Simulation summary

| Formula | Symmetry | Case | Method | Remark | Result | measured |
|---|---|---|---|---|---|---|
| A15 Mo₃Ga | - | - | PBEsol | - | density of states N(E) averaged over approximately EF ± 0.2 eV 0.443 states/eV per atom; polycrystalline shear modulus in the Voigt-Reuss-Hill approximation 127.8 GPa; VRH Young's modulus 327.6 GPa; elastic stiffness coefficient c11 463.7 GPa; elastic stiffness coefficient c12 143.2 GPa; elastic stiffness coefficient c44 109.8 GPa | - |
| 1T-VTe2 | P-3m1 | +4.5% shear strain between [1-100] and [11-20] | LDA | - | density of states N(E) averaged over approximately EF ± 0.2 eV 0.876 states/eV per atom; ⟨vF⟩ 2.451 10⁵ m/s; spin polarization around the Fermi energy 13.04 %; maximum spin magnetic moment on a single atom 0.735 μ_B | - |
| cubic Rh₆SnSb | Fm-3m | - | PBEsol+SOC | - | density of states N(E) averaged over approximately EF ± 0.2 eV 0.969 states/eV per atom | - |
| trigonal ZrGeS₃Te | P3m1 | - | HSE06 | - | density of states N(E) averaged over approximately EF ± 0.2 eV 0.150 states/eV per atom | - |
| tetragonal Mn₂CdGe | I4mm | - | HSE12s | doubtful: the cells may be in different spin or electronic states, so their differences needn't come from the stated change | density of states N(E) averaged over approximately EF ± 0.2 eV 0.174 states/eV per atom; ⟨vF⟩ 3.056 10⁵ m/s | - |
| cubic ZnRhCuSi | F-43m | - | LDA | - | density of states N(E) averaged over approximately EF ± 0.2 eV 0.412 states/eV per atom; ⟨vF⟩ 7.372 10⁵ m/s | - |
| tetragonal Hf₄RhGa | P4/mmm | - | TPSS | - | density of states N(E) averaged over approximately EF ± 0.2 eV 0.568 states/eV per atom | - |
| trigonal MoZr₂C₃ | P3m1 | - | r2SCAN | - | density of states N(E) averaged over approximately EF ± 0.2 eV 0.605 states/eV per atom | - |
| perovskite strontium ferrate(IV) | - | - | LDA+U | - | density of states N(E) averaged over approximately EF ± 0.2 eV 0.253 states/eV per atom; spin polarization around the Fermi energy 14.40 %; maximum spin magnetic moment on a single atom 3.801 μ_B | ordered moment 2.7 μB (cubic perovskite, for Fe, 77 K, stoichiometric, helical order) |
| tetragonal CdZnOS | P4/nmm | - | LDA | - | density of states N(E) averaged over approximately EF ± 0.2 eV 0.218 states/eV per atom | - |
| rhombohedral LaScS₂ | R3m | - | LDA (VWN) | - | density of states N(E) averaged over approximately EF ± 0.2 eV 0.388 states/eV per atom | - |
| trigonal MgLaNi₂P₂ | P-3m1 | -1.5% biaxial strain parallel to (11-20), zero out-of-plane strain | HSE06 | - | density of states N(E) averaged over approximately EF ± 0.2 eV 0.317 states/eV per atom; E_strained − E_unstrained 6.717 meV atom⁻¹; ⟨σ∥⟩ (tension positive) -4.715 GPa | - |
| trigonal HfTaGaC | P-3m1 | (11-20)-plane biaxial strain: -0.5% | rev-vdW-DF2 | - | density of states N(E) averaged over approximately EF ± 0.2 eV 0.288 states/eV per atom | - |
| tetragonal Au₂CuAl | P4/mmm | - | r2SCAN-L | - | density of states N(E) averaged over approximately EF ± 0.2 eV 0.267 states/eV per atom; ⟨vF⟩ 11.10 10⁵ m/s | - |
| orthorhombic Ta₂WNb₃ | Amm2 | - | PBEsol | - | density of states N(E) averaged over approximately EF ± 0.2 eV 1.160 states/eV per atom; polycrystalline shear modulus in the Voigt-Reuss-Hill approximation 53.53 GPa; VRH Young's modulus 148.0 GPa; orientationally averaged unscreened plasma frequency 7.577 eV; orientation-averaged ρλ product 5.279 10⁻¹⁶ Ω m²; VRH Poisson's ratio 0.383 | - |
| orthorhombic PtLi₃ | Pmmm | - | PBEsol | - | density of states N(E) averaged over approximately EF ± 0.2 eV 0.322 states/eV per atom; ⟨vF⟩ 6.564 10⁵ m/s; orientationally averaged unscreened plasma frequency 5.321 eV; orientation-averaged ρλ product 12.67 10⁻¹⁶ Ω m² | - |
| tetragonal Ti₄GaSi | I422 | - | MS2 | - | density of states N(E) averaged over approximately EF ± 0.2 eV 0.808 states/eV per atom | - |
| Ni2CuIn | P4/mmm | on the lattice of Pd2CuIn | r2SCAN | - | density of states N(E) averaged over approximately EF ± 0.2 eV 0.432 states/eV per atom; ⟨vF⟩ 3.677 10⁵ m/s; maximum spin magnetic moment on a single atom 0.000 μ_B; orientationally averaged unscreened plasma frequency 3.954 eV; bare in-plane plasma frequency ωp,ab 3.386 eV; c-axis unscreened plasma energy 4.898 eV | - |
| tetragonal MnNiAl | P4/nmm | - | HSE06 | - | density of states N(E) averaged over approximately EF ± 0.2 eV 0.482 states/eV per atom; polycrystalline shear modulus in the Voigt-Reuss-Hill approximation 98.51 GPa; VRH Young's modulus 252.3 GPa; elastic stiffness coefficient c11 278.5 GPa; elastic stiffness coefficient c12 134.8 GPa; elastic stiffness coefficient c13 158.2 GPa | - |
| trigonal SnHgBe₂Te₄ | P3m1 | - | rMGGAC | - | density of states N(E) averaged over approximately EF ± 0.2 eV 0.307 states/eV per atom | - |
| tetragonal SRO | I4/mcm | (110)-plane biaxial strain: -1% | TASK | - | density of states N(E) averaged over approximately EF ± 0.2 eV 0.266 states/eV per atom; spin polarization around the Fermi energy -74.65 %; maximum spin magnetic moment on a single atom 1.481 μ_B | unstrained SrRuO3 (perovskite, Pnma): ordered moment 1.4 μB (for Ru, neutron diffraction) |
| alpha-tin | Fd-3m | +1% biaxial strain parallel to (110), zero out-of-plane strain | LAK | - | density of states N(E) averaged over approximately EF ± 0.2 eV 0.045 states/eV per atom; E_strained − E_unstrained 2.041 meV atom⁻¹; ⟨σ∥⟩ (tension positive) 0.824 GPa | - |
| rhombohedral Ge₅SiC₂ | R3m | - | SG4 | - | density of states N(E) averaged over approximately EF ± 0.2 eV 0.143 states/eV per atom | - |
| orthorhombic TaNbPt | Fmmm | - | TM | - | density of states N(E) averaged over approximately EF ± 0.2 eV 0.818 states/eV per atom | - |
| B2 CoGa | Pm-3m | +4.5% shear strain between [001] and [110] | AM05 | - | density of states N(E) averaged over approximately EF ± 0.2 eV 0.696 states/eV per atom; ⟨vF⟩ 2.691 10⁵ m/s; E_strained − E_unstrained 9.528 meV atom⁻¹; shear stress component 5.932 GPa | - |
| trigonal Fe₃AlNi₂ | P3m1 | - | PBEsol | doubtful | density of states N(E) averaged over approximately EF ± 0.2 eV 0.991 states/eV per atom; spin polarization around the Fermi energy -11.74 %; polycrystalline shear modulus in the Voigt-Reuss-Hill approximation 114.8 GPa; VRH Young's modulus 287.5 GPa; elastic stiffness coefficient c11 358.9 GPa; elastic stiffness coefficient c12 124.7 GPa | - |
| fcc gold | - | - | PBEsol | - | density of states N(E) averaged over approximately EF ± 0.2 eV 0.284 states/eV per atom; ⟨vF⟩ 13.36 10⁵ m/s; polycrystalline shear modulus in the Voigt-Reuss-Hill approximation 23.87 GPa; VRH Young's modulus 68.51 GPa; elastic stiffness coefficient c11 192.8 GPa; elastic stiffness coefficient c12 166.1 GPa | shear modulus 29 GPa, Young's modulus 78 GPa (fcc), C11 192.3 GPa (fcc, 300 K), C12 162.98 GPa (single crystal, 296.5 K) |
| cubic MgScRuCu | F-43m | - | HSE06 | - | density of states N(E) averaged over approximately EF ± 0.2 eV 0.231 states/eV per atom; ⟨vF⟩ 5.786 10⁵ m/s | - |
| tetragonal LaScPt₂Zn | I-4m2 | +3% biaxial strain parallel to (001), zero out-of-plane strain | WC | - | density of states N(E) averaged over approximately EF ± 0.2 eV 0.767 states/eV per atom | - |
| hexagonal Cd₅Ag | P-6m2 | - | HSE06 | doubtful | density of states N(E) averaged over approximately EF ± 0.2 eV 0.180 states/eV per atom | - |
| tetragonal TiCo₂Al₂ | I4/mmm | at 4 GPa | HSE06 | doubtful: it relaxed to a cell whose proportions differ from the given one's by over 8% | density of states N(E) averaged over approximately EF ± 0.2 eV 0.434 states/eV per atom; spin polarization around the Fermi energy -19.27 %; maximum spin magnetic moment on a single atom 1.834 μ_B | - |
| hexagonal Nb₂RuN | P-6m2 | - | MS-PBEl | - | density of states N(E) averaged over approximately EF ± 0.2 eV 0.944 states/eV per atom; ⟨vF⟩ 2.824 10⁵ m/s | - |